r2SCAN+rVV10 predicts that CHF3 adsorbed on Mo(110), with half a layer of O in threefold hollows (2×1) (coverage 0.89 per nm², intact) has a shortest nonbonded F···Mo distance between adsorbate F and surface Mo of 3.12 Å, a largest Δd(C-F) on adsorption of 0.012 Å and a largest Δd(C-H) on adsorption of -0.002 Å.